According to TPSS, RuPdZnGa [Pmmm] has a formation energy of -0.46 eV per atom.

At the GFN1-xTB (tight binding) level, ZnCu2Br4 [I-42m, #121] shows a shear modulus (Hill average) of 7.93 GPa, a Young's modulus (Hill average) of 20.82 GPa, an elastic constant C11 of 23.02 GPa, an elastic constant C12 of 14.55 GPa and an elastic constant C13 of 15.89 GPa.

According to SevenNet-0 (machine-learned potential), K3Na3H4F2 [Cm] has a volume of 18.1 Å³ per atom.

According to SevenNet-0 (machine-learned potential), BiCd2YO6 [R3, #146] has a lowest optical phonon at the zone centre (negative if imaginary) of 79.20 cm⁻¹.

At the DFT-LDA level, Pt3STe5 [R3] (remark: doubtful: it includes the strain energy of another functional's geometry) shows a formation energy of -0.35 eV per atom.

According to DFT (PBEsol), Fe2SrS4 [I4/m, #87] has a bulk modulus of 37 GPa.

According to r2SCAN meta-GGA, Al2InSc2N5 [R-3m, #166] (under 12 GPa pressure) (remark: without LO-TO splitting) has a highest zone-center phonon frequency of 774 cm⁻¹.

According to BLYP+D3(BJ), MgCs2I2Cl2 [I4/mmm, #139] has a mean electron effective mass of 0.43 electron masses.

According to r2SCAN-L, Al2MgSi2 [P-3m1, #164] has a formation energy of -0.02 eV per atom.

At the r2SCAN meta-GGA level, Sc3Si [P6_3/mmc, #194] shows a density of states within about 0.2 eV of the Fermi level of 1.386 states/eV per atom.

According to r2SCAN meta-GGA, Zr2Ti2BiSb [I4mm] has a lowest optical phonon at the zone centre (negative if imaginary) of 71.87 cm⁻¹.

According to PET-OMat-S (machine-learned potential), AlIn2PSb2 [Cm, #8] (under 2 GPa pressure) (remark: without LO-TO splitting) has a highest zone-center phonon frequency of 413 cm⁻¹.